Simulation summary

When the (001) surface of Zr₂CuSb₃ (space group P4̄m2, tetragonal) is calculated with r²SCAN, the DFT-r2SCAN adsorption energy of atomic fluorine is -0.817 eV. When the (411) surface of pentaniobium trisilicide (space group I4/mcm, tetragonal) is calculated with r²SCAN, the surface formation energy is 2.44 J m⁻². When HfCoCu (space group Cmcm, orthorhombic) is calculated with r²SCAN, the mean atomic volume is 14.1 Å^3/atom. We ran r2SCAN+rVV10 on Na₂CdS₂ (space group Ibam, orthorhombic) and found that its formation energy is -1.07 eV per atom. We ran r²SCAN on SrCaSi₃ (space group Cmcm, orthorhombic) and found that its mean atomic volume is 23.1 Å^3/atom. When the (101) surface of LaSnO (space group P4/nmm, tetragonal) is calculated with GGA-PBEsol, the WF is 3.29 eV. We ran r2SCAN+rVV10 on the (101̄4) surface of HfSn₆Te₈ (space group R3̄, rhombohedral) and found that its surface formation energy is 0.26 J m⁻². We ran r²SCAN on the (112) surface of Sr₅Au₂O₈ (space group I4/mmm, tetragonal) and found that its surface formation energy is 0.95 J m⁻².